Computed values

Formula & Space group & Case & Method & Remark & Result \\
\hline
Ca3Ag2Al7 & R-3m & neutral Ca monovacancy (16-fold site), supercell size: 48 atoms, reference: pure elements & DFT (PBEsol) & - & formation energy 2.52 eV \\
Ca4ZrPd5 & - & film, in (110) orientation,, slab thickness ca. 10 Å, Miller indices {110} referred to the underlying cubic lattice & DFT (PBEsol) & - & lattice parameter a 4.799 Å; b 17.75 Å; nearest-neighbor distance averaged over all atoms 2.809 Å; out-of-plane distance between the outermost atoms 7.742 Å \\
Ti2Co3Al & Cmmm & (100) surface, 4.1 Å film & DFT (PBEsol) & - & E_vac − EF 4.42 eV \\
ThCr2Si2-type LaCo2P2 (101) & I4/mmm & film 10.6 angstroms in thickness & DFT (PBEsol) & - & E_vac − EF 4.50 eV \\
HfNb2B4 & Immm & - & DFT (PBEsol) & - & wavenumber of the lowest-lying optical phonon at the Brillouin zone centre (negative if imaginary) 176.2 cm-1 \\
PdSeI2 & P-1 & (110) surface, 10.7 Å film & DFT (r2SCAN) & - & calculated band gap 0.76 eV \\
Ta2Nb5MoAsP7 & P1 & pair in the far arrangement & DFT (r2SCAN) & - & calculated energy gap between occupied and unoccupied states 0.000 eV \\
Sc2Ru3Al (100) & Cmmm & film 4.3 angstroms in thickness & r2SCAN+SOC & doubtful: it includes the strain energy of another functional's geometry & γ_surf 2.14 J/m² \\